| Compound | Symmetry | Method | Electron effective mass m* [m0] |
|---|---|---|---|
| HgZn3O4 | P-4m2 | DFT-HSE06 | 0.18 |